According to PBE, a (010) slab of orthorhombic HfZrC₂ (space group Pmmn, no. 59) (7.0 Å slab) has a density of states within about 0.2 eV of the Fermi level of 0.168 states/eV per atom.

According to RPBE, a (100) film of InSb (about 12 Å thick) has a density of states within about 0.2 eV of the Fermi level of 0.396 states/eV per atom.

At the PBEsol level, rhombohedral GeSi₃C₃Sn (space group R3m, no. 160) shows a density of states within about 0.2 eV of the Fermi level of 0.134 states/eV per atom.

According to WC, tetragonal CaBe₂Ge₂ (space group P4/nmm, no. 129) has a density of states within about 0.2 eV of the Fermi level of 0.160 states/eV per atom.

At the r²SCAN level, a (100) slab of orthorhombic TiAl₂ (space group Cmmm, no. 65) (5.9 Å slab) shows a density of states within about 0.2 eV of the Fermi level of 0.577 states/eV per atom.

At the LDA level, cubic nickel(II) sulfide (space group Fm-3m, no. 225) shows a density of states within about 0.2 eV of the Fermi level of 0.651 states/eV per atom and a mean Fermi velocity of 7.000 10⁵ m/s.

At the r²SCAN level, a (110) slab of monoclinic Nb₄V₂C₃ (space group C2/m, no. 12) (6.0 Å slab) shows a density of states within about 0.2 eV of the Fermi level of 0.836 states/eV per atom.

According to MS2, CsCl-type GaCo has a density of states within about 0.2 eV of the Fermi level of 0.509 states/eV per atom and a mean Fermi velocity of 2.291 10⁵ m/s.

At the LDA level, 1T-platinum diselenide (space group P-3m1, no. 164) shows a density of states within about 0.2 eV of the Fermi level of 0.267 states/eV per atom.

At the r²SCAN level, a (100) slab of orthorhombic NbWO₄ (space group Cmmm, no. 65) (14.1 Å slab) shows a density of states within about 0.2 eV of the Fermi level of 0.515 states/eV per atom.

According to PW91, a (101) slab of tetragonal cupric oxide (space group P4₂/mmc, no. 131) (10.2 Å slab) has a density of states within about 0.2 eV of the Fermi level of 0.626 states/eV per atom.

At the PBEsol level, a (010) slab of orthorhombic platinum silicide (5.4 Å slab) shows a density of states within about 0.2 eV of the Fermi level of 0.391 states/eV per atom.

At the PBE level, the (100) surface of rutile MoO2 (space group P42/mnm) (4.6 Å film) shows a density of states within about 0.2 eV of the Fermi level of 0.722 states/eV per atom, a spin polarisation near the Fermi level of -20.62 % and a largest spin moment on one atom of 0.958 μB.

At the PBE+D3(BJ) level, a sheet of Mo3Se4 (space group R-3m) (1 layer) shows a density of states within about 0.2 eV of the Fermi level of 0.581 states/eV per atom.

According to LDA, SbAs (space group R3m) has a density of states within about 0.2 eV of the Fermi level of 0.086 states/eV per atom.

According to PBE, a (100) slab of monoclinic IrPt (space group C2/m, no. 12) (4.5 Å slab) has a density of states within about 0.2 eV of the Fermi level of 1.685 states/eV per atom.